Butanethiol adsorbed on bare copper(111) (in-plane cell area 0.88 nm²) was studied in transition-state theory on r²SCAN+rVV10, where its Arrhenius Ea for molecular desorption at 250 °C equals 1.06 eV, its log10 of the attempt frequency for molecular desorption in s⁻¹ at 250 °C equals 17.3, its lg(k_des/s⁻¹), molecular desorption, T = 150 °C equals 4.6, its lg(k_des/s⁻¹), molecular desorption, T = 250 °C equals 7.0, its lg(k_des/s⁻¹), molecular desorption, T = 350 °C equals 8.7 and its lg(k_des/s⁻¹), molecular desorption, T = 450 °C equals 9.8.

Within optB88-vdW//rev-vdW-DF2, the elementary step AlI3* → AlI2* + I* on the Al-terminated (110) surface of γ-TiAl (remark: the same calculation in rev-vdW-DF2 missed its lab check; it probably has a faster way to split; no saddle was found on the path; a reactant or product has no intact minimum) is found to have an apparent activation energy along the proposed path, relative to the reactant in the gas phase of -2.27 eV.

N on O's site in amorphous In-Ga oxide (In:Ga = 2:1) (at an O site originally bonded to Ga at 1.81 Å, In at 2.14 Å, In at 2.28 Å) was studied in HSE06 (relaxed in HSE06) (remark: a learned potential made the glass; not checked against measurements, and a related check on crystals missed; the RPA puts such levels lower in energy; one site in one model), where its (1+/1-) level's depth below the conduction band minimum equals 0.65 eV.

Within r²SCAN, ordered Zn-for-Ga substitution (1 per 8 Ga sites) in GaAs [#216] (neutral Ga7ZnAs8 supercell, space group F-43m, uniaxial tension along [111], all other stress components relaxed) is found to have a true stress σ at a tensile strain of 1% of 1.13 GPa, a true stress σ at a tensile strain of 2.5% of 2.83 GPa, a true stress σ at a tensile strain of 5% of 5.55 GPa, a true stress σ at a tensile strain of 7.5% of 8.12 GPa, a true stress σ at a tensile strain of 10% of 10.4 GPa and a true stress σ at a tensile strain of 12.5% of 12.2 GPa.

A Cl atom (in Cl3Si; bonded to Si; one of 3 alike) of reacted SiCl4 (split into Cl3Si (on O) and Cl (on Si)) on amorphous SiO2 with 4.1 Si-CH3 per nm² (coverage 0.69 per nm²) was studied in r²SCAN+rVV10 (remark: one small patch, and a learned potential made the glass; other products may be lower), where its Cl–Si bond length equals 2.04 Å and its Δz above the uppermost heavy atom of the adsorbate-free surface equals -1.0 Å.

O interstitial in amorphous InGaZnO4 (at a site where it rests at charge 0 as a peroxide ion, with O bonded to Ga at 1.86 Å, Ga at 2.25 Å, and O bonded to Zn at 1.92 Å, Fermi level at the conduction band minimum, against ½O2) was studied in DD-PBE0 (remark: a learned potential made the glass; not checked against measurements, and a related check on crystals missed; one site in one model; includes a lasting rearrangement of the glass), where its formation energy of the defect in the 0 charge state equals 1.03 eV and its formation energy of the defect in the -2 charge state equals -2.33 eV.

An O atom (bonded to 3 In and 1 Ga; 3.70 Å from the defect) at interstitial H (charge -1; as H on metal; nearest metals In at 1.8 Å, In at 1.9 Å, Ga at 2.8 Å, Ga at 3.2 Å and In at 3.5 Å) in amorphous In-Ga oxide (In:Ga = 3:1) was studied in HSE06 on r²SCAN geometries (remark: such values missed their lab check; a learned potential made the glass; usually not the lowest form at this charge), where its nuclear quadrupole coupling constant C_Q of ¹⁷O equals 3.03 MHz.

The reaction Ru(EtCp)(dmpd) → Ru(EtCp)* + dmpd* (Ru(EtCp)(dmpd) = (2,4-dimethylpentadienyl)(ethylcyclopentadienyl)ruthenium) at a full inhibitor layer of 3-hexyne (bound by hexyne → C6H9* + ½ H2; 2.8 per nm²) on pristine (100) surface of TiN (1.78 nm² surface unit cell, gas-phase pressure of 10 Pa) was studied in transition-state theory on optB88-vdW//r²SCAN+rVV10 (remark: not checked against measurements; from a constrained structure, not a true saddle; the final products' energy is unknown; with estimated vibrations), where its log10 of net reaction events per site per second at 150 °C, disregarding competing reactions equals -53.4, its log10 of net reaction events per site per second at 250 °C, disregarding competing reactions equals -43.5 and its log10 of net reaction events per site per second at 350 °C, disregarding competing reactions equals -36.7.

dissociation of adsorbed SiH2Cl into SiH2* and Cl* on Si-terminated Mo5Si3(110) was studied in rev-vdW-DF2 (remark: this method missed its lab check), where its barrier height from the adsorbed reactant to the transition state equals 0.91 eV.

N on O's site next to interstitial H in wurtzite ZnO [P63mc] (charge +1, spin 1/2, about Cs symmetry, nucleus: H with 1 N at 1.03 Å, part of the defect, 1.03 Å from the atom with the most spin) was studied in PBEsol on HSE06 geometries, where its isotropic ¹H HFCC a_iso equals -23.8 MHz, its ¹H anisotropic hyperfine constant b (A∥ = a + 2b) equals 15.1 MHz and its spin density integrated over the atom's Voronoi cell equals 0.031 electrons.

SiHCl3 adsorbed on bare Ge(100) in the p(2×2) buckled-dimer reconstruction (in-plane cell area 1.28 nm²) was studied in r²SCAN+rVV10, where its change in the surface-normal dipole moment per cell on adsorption, positive if its positive end is on the vacuum side equals 0.06 e Å, its ZPVE contribution to the adsorption energy equals 0.01 eV and its adsorption entropy ΔS_ads at 250 °C and 1 bar, harmonic approximation equals -151 J/(mol K).

Within r²SCAN+rVV10 on rescaled r²SCAN geometries, the H interstitial in cubic RuTi [#221] (at 1 bar H2, assuming no compound formation) (remark: not checked against measurements) is found to have a log₁₀ solubility of H (H/host atomic ratio) at 100 °C of -9.8, a log₁₀ solubility of H (H/host atomic ratio) at 400 °C of -6.7 and a log₁₀ solubility of H (H/host atomic ratio) at 800 °C of -5.2.

Ru(PhEt)(chd) adsorbed on Ru(0001) (PhEt: ethylbenzene, chd: 1,3-cyclohexadiene) was studied in RPBE//rev-vdW-DF2 (remark: the same calculation in rev-vdW-DF2 missed its lab check), where its binding energy to the surface (negative if bound) equals 0.39 eV and its formation energy, ΔE_form, using solid Ru, CH4 gas and H2 gas as references equals 17.26 eV.

the gas-phase dissociative electron attachment e⁻ + RuCp(SiH3)(CO)2 → Ru(SiH3)(CO)2 + Cp⁻ was studied in ωB97M-V//ωB97X-D3(BJ) (remark: not checked against measurements), where its thermochemical onset at 0 K equals 2.82 eV.

Within r²SCAN on HSE06 geometries, N on O's site in cubic Y2O3 [Ia-3] (charge 0, spin 1/2, about C1 symmetry) is found to have a total net spin on nitrogen atoms of 0.84 electrons, a total net spin on oxygen atoms of 0.13 electrons and a total net spin on yttrium atoms of 0.03 electrons.

Within PW6B95-D3(BJ)//ωB97X-D3(BJ) (ωB97X-V for some structures), the reactant complex of the gas-phase oxidative addition Ru(cymene) + SiH2Cl2 → Ru(SiH2Cl)(cymene)Cl (triplet; cymene: p-cymene) (remark: not checked against measurements) is found to have a H − H(separated reactants) at 298 K of -21.5 kJ mol⁻¹.

an isolated neutral N–Ag atom pair (lowest state found, classical two-body scattering using the repulsive portion of V(R), COM collision energy) was studied in scalar-relativistic ωB97M-V (remark: not checked against measurements), where its MTCS at 100 eV equals 2.60 Å², its MTCS at 300 eV equals 1.55 Å², its MTCS at 1000 eV equals 0.785 Å² and its MTCS at 3000 eV equals 0.351 Å².

In on the Mg site in normal spinel MgAl2O4 was studied in DD-RSH-CAM, where its distance between In and its nearest neighbor O in the +1 charge state equals 2.00 Å, its In off-site displacement, q = +1 equals 0.00 Å, its distance between In and its nearest neighbor O in the 0 charge state equals 2.09 Å, its In off-site displacement, q = 0 equals 0.00 Å, its distance between In and its nearest neighbor O in the -1 charge state equals 2.20 Å and its In off-site displacement, q = -1 equals 0.01 Å.

a-In2O3 + 1 H2O (incorporated molecularly or as 2 OH) (at a site beside a void where it rests at charge 0 as two hydroxyls, with O bonded to In at 2.14 Å, In at 2.20 Å, and O bonded to In at 2.15 Å, In at 2.22 Å, In at 2.23 Å, Fermi level at the conduction band minimum, against water vapour) was studied in HSE06 (remark: a learned potential made the glass; not checked against measurements, and a related check on crystals missed; without dispersion; one site in one model), where its formation energy of the defect in the 0 charge state equals -1.19 eV.

gaseous Nb(O)H3⁻ (doublet, anion of: trihydridooxoniobium) was studied in ωB97X-D3(BJ), where its minimum H atomic spin population (Hirshfeld) equals 0.01 and its max. Hirshfeld spin on any one H atom equals 0.03.

A Ga atom (neighbours O at 1.86, 1.87, 1.96 and 2.23 Å; nearest metal Zn at 2.87 Å; 1.9 Å from the defect) with the most spin in its sphere at an O vacancy (charge +1; the missing O was bonded to 2 Ga and 1 Zn; nearest metals Zn at 1.8 Å, Ga at 1.9 Å, Ga at 2.3 Å, Zn at 2.8 Å and Ga at 3.4 Å) in amorphous Ga-Zn mixed oxide with a molar Ga-to-Zn ratio of 1:2 was studied in HSE06 on r²SCAN geometries (remark: not checked against measurements; a learned potential made the glass; it may ionize in a larger cell; this method's Ga and In couplings were 30 to 70% too small in two measured radicals; the isotropic part lacks core polarization; this form is never the stable one in HSE06), where its ⁶⁹Ga Fermi-contact hyperfine constant equals 1514 MHz, its principal value of A(⁶⁹Ga) with the smallest magnitude equals 1460 MHz, its principal ⁶⁹Ga HFCC (middle in magnitude) equals 1464 MHz and its largest-magnitude principal value of the ⁶⁹Ga hyperfine tensor equals 1617 MHz.

An ordered monolayer of the sulfonic acid C6H6O3S (R-SO3H → RSO3* + H*, R = phenyl, H* on a surface anion) on bare α-Al2O3(0001) was studied in optB88-vdW on rev-vdW-DF2 geometries (remark: this kind of calculation missed its lab check; at one density or more, includes a rearrangement of the surface), where its grafting density giving the lowest per-molecule energy (of 2.56, 3.41 and 5.11) equals 2.56 molecules/nm².

Within ωB97X-D3(BJ), the pre-reaction adduct for gas-phase formation of MoO2(CH3O)Br and SiBr(OSiH3)3 from MoO2Br2 and Si(OCH3)(OSiH3)3 (singlet; second reactant: a molecular model of a methoxy group; surface modeled: silica) is found to have a Si–Br distance (bond formed in the reaction) of 3.50 Å and a Si–Br Mayer BO (bond made in the reaction) of 0.00.

Within r²SCAN molecular dynamics, the recoil ejection of Si from the surface of restructured model of amorphous Si3N4 containing NH2 and NH (PKA: Si with 4 Si–N bonds to the surface, depth from topmost atom: 3.29 Å, direction: outward normal, cell: 1.16 nm², temperature: 0 K) (remark: not checked against measurements; a learned potential made the glass) is found to have an outward kinetic energy of the emitted silicon atom far from the surface, estimated for a recoil of 19.35 eV of 1.00 eV and an outward kinetic energy of the emitted silicon atom far from the surface, estimated for a recoil of 20.96 eV of 2.75 eV.

A vacancy on the O sublattice of corundum-type Ga2O3 (defect charge q = 0, orientation-averaged) was studied in r²SCAN + T-matrix and Boltzmann transport (remark: this method missed its lab check; may not be converged in the phonon mesh; the change in the bonds probably reaches beyond the atoms calculated; a lower structure may have been missed; this charge state may not be the stable one), where its n_defect for a 10% reduction in κL at 300 K equals 5.4e+19 per cm³.

A Zn atom (bonded to 5 O; 3.41 Å from the defect) at an O vacancy (charge 0; the missing O was bonded to 2 In and 1 Ga; nearest metals Ga at 1.4 Å, In at 1.8 Å, In at 2.3 Å, Zn at 2.7 Å and Zn at 3.4 Å) in amorphous multicomponent oxide with In, Ga and Zn cations in a mole ratio of 4:2:3 was studied in r²SCAN (remark: not checked against measurements; a learned potential made the glass; with the core hole its sign may differ), where its Zn 1s binding energy shift without final-state effects, relative to the Zn average in the defect-free film equals -0.17 eV and its initial-state contribution to the Zn 1s binding energy shift, referenced to the same atom with no defect present equals -0.09 eV.

Within r²SCAN on r²SCAN+rVV10 geometries, the reaction Si-O + NH3 → Si-NH2 + H-O of one molecule with one Si-O bond in Si32P4O74 supercell representing PSG with Si/P = 8 (one representative site, d(Si–O) = 1.62 Å, ∠Si–O–Si = 131°, attacked Si bound to 4 O, leaving O to 2 Si) (remark: barely checked against measurements; the glass is a bond-switching model; probably about 0.2 eV too low, to judge by coupled cluster on molecules) is found to have a ΔE‡ (relative to the separated gas molecule and glass) of 1.86 eV and a barrier height from the molecule's lowest-energy configuration adjacent to the bond of 1.89 eV.

Ge on N's site in wurtzite AlN [P63mc] (charge +1, spin 1, about Cs symmetry, nucleus: N with 4 Al at 1.88 to 1.91 Å, 3.24 Å from the atom with the most spin) was studied in HSE06, where its nitrogen-14 hyperfine interaction tensor eigenvalue closest to zero equals 3.16 MHz, its ¹⁴N A-tensor eigenvalue of intermediate magnitude equals 3.19 MHz, its principal ¹⁴N hyperfine coupling constant of largest magnitude equals 6.97 MHz and its part of the ¹⁴N hyperfine constant a_iso due to core-electron spin polarization equals -1.15 MHz.

A free-standing wire, 0.46 nm across and running along [100], of cubic NiAl [#221] (4 atoms per unit cell, composition Al2Ni2, T = 300 K, transport along the wire axis) was studied in r²SCAN (remark: not checked against measurements; the relaxation wasn't fully converged; magnetic here, unlike the bulk, perhaps spuriously; its moments gain little, and may vanish with more k-points), where its G_ball equals 3.59 G₀, its ballistic conductance per unit area equals 1.70 ×10¹⁵ S/m², its bulk-normalized ballistic conductance per area equals 1.72, its bulk-normalized conductivity (CRTA, same τ as bulk) equals 1.32 and its majority-spin ballistic conductance fraction G_maj/(G_maj + G_min) equals 57 %.

Within DLPNO-CCSD(T)/CBS//B3LYP-D4 plus ωB97M-V/SMD solvation, silicon–nitrogen bond rupture in a cluster model of polysilazane or hydrogen-rich nitride, SiH2(NH2)-NHSiH3, on reaction with the OH⁻ anion in aqueous media (3 added explicit waters, c(etchant) = 1 mol/L, along the associative path) (remark: this method missed its lab check; the change with temperature is unreliable; ωB97M-V's Si-N barriers are far below those from measured etch rates) is found to have a base-10 logarithm of the per-bond Eyring rate in s⁻¹ at 80 °C and an etchant concentration of 1 mol L⁻¹ of 2.8.

orthorhombic V3GeC [#63] (structure optimized with r2SCAN, axes chosen so that b > c > a) was studied in r²SCAN + Boltzmann transport with a constant relaxation time (remark: this method missed its lab check on Hall coefficients for a constant mean free path; so anisotropic that a polycrystal's value can lie far from the mean), where its ordinary RH (B ∥ a, B → 0, 295 K) equals -1.77 ×10⁻¹⁰ m³/C, its 295 K ordinary Hall coeff. (low field, B along b, − for electrons, + for holes) equals -0.543 ×10⁻¹⁰ m³/C, its initial slope dρ_H/dB of the ordinary Hall resistivity at 295 K for B ∥ c (negative if electron-like) equals -7.69 ×10⁻¹⁰ m³/C and its direction-averaged ordinary low-field Hall coefficient RH at 295 K (negative for electrons) equals -3.34 ×10⁻¹⁰ m³/C.

a free-standing (101) film of 6 cation layers cut from tetragonal (P42/nmc) ZrO2 (indexed on a 3.6 × 3.6 × 5.2 Å cell, bare, doped with 1 La for Zr and 1 interstitial H per 45 Å² cell, dopants in the outermost cation layer) was studied in PBEsol on r²SCAN+rVV10 geometries (remark: the same calculation in r2SCAN+rVV10 missed its lab check), where its dopant segregation energy (mid-film reference, negative when segregation is favored) equals -2.385 eV per La.